Simulation summary

pristine rutile SnO2(110) surface, band of the antisymmetric Sn-O stretch of O bonded to Mo and three Sn (the higher in wavenumber of 2 such; one mode per cell) at the reacting site after the step MoO2Cl2 → MoO2Cl* + Cl*, 1.3 nm² surface cell by r²SCAN+rVV10 (remark: such values missed their lab check in r2SCAN+rVV10; the product may have lower forms; less sure, as it couples to atoms that were held) -> harmonic frequency 634 cm-1
bare MgO(100), ligand transfer O* + MoF6 → O-MoF5* + F*, which hands F to a top Mg atom (originally bonded to 5 O), 1.41 nm² cell by r²SCAN+rVV10 (remark: includes a rearrangement of the surface; its electronic state is in doubt; the path was followed in a higher electronic state) -> r(F–Mg) for the newly formed bond, product 1.92 Å, r(Mo–O) for the newly formed bond, product 1.81 Å
reaction Ir(Me-amd)(CO)* → Ir(Me-amd)* + CO* on Si-terminated IrSi(011) (axes b < a < c) precovered with 15.3 Si per nm², 1.57 nm² cell, Me-amd: N,N'-dimethylacetamidinate by rev-vdW-DF2 (remark: this method missed its lab check on clean surfaces' barriers; the surface itself rearranges; the layer is metastable) -> activation barrier relative to the adsorbed reactant 0.95 eV, change in apparent activation energy relative to the clean surface, both measured from the gas phase -0.81 eV
bare Ta(110), surface Ta atom (bonded to 10 Ta, and to Cl and Ti of the adsorbate; 0.1 Å above the adsorbate-free surface's top heavy atom; one of 2 alike) beside the adsorbed product of the step TiCl3* → TiCl2* + Cl* (earlier: TiCl4 dissociates at its bond to Cl), coverage 0.81 per nm² by r²SCAN+rVV10 (remark: may be in another magnetic state; the product may have lower forms) -> d_min(Ta–Ta) 2.81 Å, largest bond length d(Ta–Ta) 3.37 Å, distance from surface Ta to the bonded Cl atom of the adsorbate 2.65 Å, distance from surface Ta to the bonded Ti atom of the adsorbate 3.03 Å
*CH3CH2OH → *CH3CH2O + *H on Mo(110) predosed with oxygen to 10.7 atoms nm⁻², supercell area of 1.12 nm² by harmonic transition-state theory on rev-vdW-DF2 (remark: this method missed its lab check on clean surfaces' barriers; the layer has a lower arrangement that the search missed; any barrier to entering the layer is left out) -> log10 of the reactive uptake coefficient at 300 °C, excluding site blocking by the layer 0.0
free-standing (111) slab of nonpolar orthorhombic (Pbcn) Hf0.5Zr0.5O2 with 5 cation layers, indexed with a 4.9 × 5.7 × 5.2 Å unit cell, Hf and Zr alternating plane by plane, lateral cell vectors relaxed, areas per the as-cut cell, unpassivated faces by r²SCAN+rVV10 (remark: not checked against measurements; the film left that phase as it relaxed, and what it became depends on the search) -> slab energy in excess of the bulk crystal divided by the total area of both surfaces 0.932 J m-2, excess energy over the monoclinic bulk crystal (space group P21/c) 413.1 meV per cation, unsigned vacuum potential jump ΔV_vac between opposite faces 0.01 eV
hydroxylated tetragonal SrTiO3(001) (SrO termination, reconstructed) with Sr-Sr bridging OH and lattice OH, after replacing 3.3 OH per nm² with F, 1.21 nm² supercell by HSE06//r²SCAN+rVV10 -> VBM of the upper half of the slab vs. vacuum -6.82 eV, lowest empty level of the top half of the slab, measured from vacuum -3.13 eV
amorphous ternary oxide containing indium and zinc in a mole ratio of 1 to 1, O atom (bonded to 1 In and 3 Zn; 3.75 Å from the defect) at an O vacancy holding one H (charge +1; as H on metal; the missing O was bonded to 1 In and 3 Zn; nearest metals Zn at 2.0 Å, In at 2.2 Å, Zn at 2.3 Å, In at 3.0 Å and Zn at 3.1 Å) by LAK on r²SCAN geometries (remark: such values missed their lab check; a learned potential made the glass; includes a lasting rearrangement of the glass) -> nuclear quadrupole coupling constant C_Q of ¹⁷O 1.98 MHz